Calculated properties

amorphous SiO2 with 4.1 OH per nm², (1-ethyl-1,4-cyclohexadiene)(ethylbenzene)ruthenium adsorbed on a full inhibitor layer of bis(dimethylamino)dimethylsilane (bound by SiMe2(NMe2)2 + H* → SiC4H12N* + C2H7N; 2.1 per nm²), less one molecule per cell,, 1.45 nm² cell, gas at 10 Pa
functional: transition-state theory on optB88-vdW//r²SCAN+rVV10
remark: not checked against measurements; one patch of a glass that a learned potential made; the reference layer relaxed to a lower form; the slab has a lower form; with estimated vibrations
log10(θ) at adsorption-desorption equilibrium for the intact molecule, 250 °C, reactions ignored: -2.4

amorphous HfO2 with 6.7 OH per nm², reaction O-H* + Hf(MeCp)2Me(OMe) → O-Hf(MeCp)2Me* + MeOH (Hf(MeCp)2Me(OMe) = methoxo(methyl)bis(methylcyclopentadienyl)hafnium) at a full inhibitor layer of acetic acid (bound by AcOH + OH* → C2H3O2* + H2O; 6.7 per nm²), less one molecule per cell,, 1.19 nm² cell
functional: r²SCAN+rVV10
remark: not checked against measurements; a surface atom is drawn up, over an unknown barrier; one patch of a glass that a learned potential made; other bonds change too
ΔEr for non-interacting reactants going to non-interacting products: 0.22 eV

Si3N4/Si(001) interface, N atom (bonded to 1 H at 1.02 Å and 2 Si at 1.70 to 1.72 Å; at the interface) in a stack
functional: HSE06 hybrid DFT
remark: one small model of the interface
nitrogen partial atomic charge (IAO scheme, ground state): -1.01 e

elementary step NbF5(ads) + H(ads) → NbF4(ads) + HF(ads) on the Si-terminated (10-12) surface of NbSi2
functional: rev-vdW-DF2
remark: this method puts whole depositions too far uphill
ΔrE for separately adsorbed species: 0.79 eV

the gas-phase reaction Ru(dmpd)2 + Si(NH2)4 → Ru(NHSi(NH2)3)(dmpd) + Hdmpd, second reactant: a molecular model of an amino group; surface modeled: silicon nitride; Hdmpd: 2,4-dimethyl-1,3-pentadiene, dmpd: 2,4-dimethylpentadienyl
functional: transition-state theory with Eckart tunneling on PBE0-D3(BJ)//ωB97X-D3(BJ)
remark: not checked against measurements
log₁₀[k∞(100 °C)/(cm³ molec⁻¹ s⁻¹)]: -25.4
log₁₀[k∞(200 °C)/(cm³ molec⁻¹ s⁻¹)]: -23.3
log₁₀[k∞(300 °C)/(cm³ molec⁻¹ s⁻¹)]: -22.0
log₁₀[k∞(400 °C)/(cm³ molec⁻¹ s⁻¹)]: -21.1

gas-phase silylation Pt(MeCp)(CH3)3 + Si2H6 → Pt(MeCp)(SiH3)(CH3)2 + SiH3CH3
functional: PW6B95-D3(BJ)//ωB97X-D3(BJ)
remark: not checked against measurements
molar reaction enthalpy ΔrH at T = 298 K: -118.4 kJ/mol

4-formula-unit perovskite SrTiO3 cell containing 2 Y in place of Ti and 1 vacant O site, lowest-energy ordering sampled, stress-free Pm structure
functional: DD-PBE0 on r²SCAN+rVV10 geometries
remark: not checked against measurements
theoretical E_gap: 4.68 eV

the aqueous cleavage of the Si-O bond of Si(OSiH3)2F-OSiH3 (a cluster model of SiO2) by HF with acetic acid, 3 further explicit waters, etchant at 1 mol/L, its parts already together, associative path
functional: r²SCAN-D4/SMD//B3LYP-D4
remark: this method missed its lab check; the change with temperature is unreliable
log10 k (Eyring, per bond, k in s⁻¹, 80 °C, 1 M preassociated etchant): 4.9

gas-phase dissociative ionization e⁻ + MoCl4(PMe3)2 → MoCl3(PMe3)2⁺ + Cl + 2 e⁻
functional: r²SCAN-D4//ωB97X-D3(BJ)
remark: not checked against measurements
0 K thermochemical threshold energy: 9.18 eV

bare Mo(110), C atom (in C8H24N4Ta; bonded to 3 H and N; one of 8 alike) of the adsorbed product of the step Ta(NMe2)5 → Ta(NMe2)4* + NMe2*, coverage 0.89 per nm²
functional: PBEsol ΔSCF on r²SCAN+rVV10 geometries
remark: not checked against measurements; the product may have lower forms; the hole is probably overscreened in this small cell; a charge-transfer final state, so the main line may lie higher
C 1s core-level shift with respect to C bound to 3 H and N in gaseous PDMAT after adding the adsorbate-free surface's work function: 0.58 eV

(Zn, Si)-codoped w-Al0.67Sc0.33N with Zn on 8.33% and Si on 8.33% of cation sites, stress-free, Al24Sc16Si4Zn4N48 SQS supercell, one configuration, monodomain
functional: r2SCAN meta-GGA
remark: not checked against measurements
second-order elastic constant C11: 299 GPa
second-order elastic constant C12: 142 GPa
second-order elastic constant C13: 128 GPa
second-order elastic constant C33: 212 GPa
second-order elastic constant C44: 93 GPa

a-Si3N4 surface bearing 4.3 NH2 groups and 4.3 NH groups per nm², reaction [C4H7O2]* + Hf(NMe2)4 → NMe2* + [C4H7O2]Hf(NMe2)3 (Hf(NMe2)4 = tetrakis(dimethylamido)hafnium) at a full inhibitor layer of butanoic acid (bound by nPrCOOH + NH2* → C4H7O2* + NH3; 4.3 per nm²), less one molecule per cell,, lateral cell area: 1.16 nm²
functional: r²SCAN+rVV10
remark: one patch of a glass that a learned potential made; the slab has a lower form
Hf–O distance between the reacting atoms in the transition state: 3.53 Å
N–Si distance between the reacting atoms in the transition state: 2.79 Å
Hf–N distance between the reacting atoms in the transition state: 2.38 Å
O–Si distance between the reacting atoms in the transition state: 1.81 Å